wurtzite AlN in P63mc, Sc on Al's site next to interstitial H, charge 0, spin 1/2, about Cs symmetry, nucleus: N with 3 Al at 1.87 to 1.88 Å, 1 Sc at 2.11 Å and 1 H at 2.15 Å, 2.15 Å from the atom with the most spin by HSE (remark: this charge is never the stable one) => nitrogen-14 hyperfine interaction tensor eigenvalue closest to zero 6.50 MHz, ¹⁴N A-tensor eigenvalue of intermediate magnitude 6.55 MHz, largest-magnitude principal component of the nitrogen-14 hyperfine interaction 17.7 MHz, core-polarization contribution to the ¹⁴N isotropic hyperfine coupling constant -3.37 MHz